Q: What does a mean-field microkinetic model on optB88-vdW//rev-vdW-DF2 (worse than guessing on published processes) give for thermal ALD of ruthenium films on the Ru(0001) substrate by sequential exposures to [Ru(acac)3] and O2 (doses: 10 Pa for 2 s then 100 Pa for 10 s, with 5 s purges, acac: acetylacetonate) (remark: this model missed its lab check; the model has no sink for the precursor's carbon, so any that stays limits growth; no sign that the precursor is stable)?
A: The highest temperature of the ALD window (scanned from 50 to 400 °C) is 400 °C.

Task: estimate the a mean-field microkinetic model on rev-vdW-DF2 (worse than guessing on published processes) result for thermal atomic layer deposition of Ir on Ir(211) from Ir(acac)(CO)2 and H2, with the metal precursor dosed first (doses: 10 Pa for 2 s then 100 Pa for 10 s, with 5 s purges, acac: acetylacetonate) (remark: this model missed its lab check; every site acts as a step edge in the model; the precursor already loosens a ligand as it lands; the model has no sink for the precursor's carbon, so any that stays limits growth; no sign that the precursor is stable; the precursor may go on decomposing, so the real window may end far lower; the film may be impure).
Answer: highest temperature of the ALD window (scanned from 50 to 400 °C) 400 °C

Task: estimate the a mean-field microkinetic model on optB88-vdW//rev-vdW-DF2 (worse than guessing on published processes) result for thermal ALD of Rh on Rh(111) using sequential pulses of Rh(EtCp)(COD), HI and H2 (doses: 10 Pa for 2 s then 100 Pa for 10 s then 100 Pa for 10 s, with 5 s purges, cod: 1,5-cyclooctadiene) (remark: this model missed its lab check; the model has no sink for the precursor's carbon, so any that stays limits growth; no sign that the precursor is stable; the window has gaps).
Answer: highest temperature of the ALD window (scanned from 50 to 400 °C) 400 °C